Crystal	Space group	System	Functional	Remark	Result
monoclinic hafnium(IV) oxide	P2₁/c, #14	point defect Taᵢ, net spin 0 μB at charge +3 and 1 μB at charge +2	HISS	the spin is unsure; a lower electronic state was found; the host also self-traps holes; such barriers missed their lab check, and real ones can be far lower	activation barrier for capture of a hole at charge +2, Marcus model 2.21 eV
AlN (aluminium nitride)	P6₃mc, #186	wurtzite structure, in uniaxial strain normal to (10-10), lateral lattice held	DFT-PBEsol	not checked against measurements	σ_ideal (uniaxial strain, first true-stress peak) 44.6 GPa; nominal tensile strain at the stress maximum 18 %
amorphous Al₂O₃ with 7.2×10¹⁴ OH/cm²	-	reaction MoCl5 → MoCl4* + Cl* at a full inhibitor layer of ethanol (bound by EtOH + OH* → C2H5O* + H2O; 5.4 per nm²), 1.11 nm² cell	optB88-vdW//r2SCAN+rVV10	not checked against measurements; one patch of a glass that a learned potential made; the slab has a lower form	adsorbed-product state energy with respect to the isolated reactants 0.18 eV
bare rutile SnO2(110)	-	ligand transfer O* + Hhfac → O-H* + hfac*, which hands hfac to a top Sn atom (originally bonded to 5 O), 1.29 nm² cell	r2SCAN+rVV10	not checked against measurements; sensitive to the slab's thickness	adsorption energy before reaction (negative if bound) -1.75 eV; energy of the product relative to the separated reactants -3.24 eV